{"compound": "amorphous multicomponent oxide with In, Ga and Zn cations in a mole ratio of 1:4:1", "system": "O atom (neighbours Ga at 1.91 Å (which has 5 O), In at 2.06 Å (5 O), In at 2.15 Å (5 O); 3.54 Å from the defect) at an O vacancy (charge 0; the missing O was bonded to 1 In, 2 Ga and 1 Zn; nearest metals Ga at 1.5 Å, Zn at 1.8 Å, In at 2.3 Å, Ga at 2.8 Å and Zn at 3.1 Å)", "method": "r2SCAN", "remark": "such values missed their lab check; a learned potential made the glass; the sign means little, as η is near 1", "quadrupole coupling C_Q of ¹⁷O [MHz]": -3.68, "field-gradient asymmetry η": 0.91}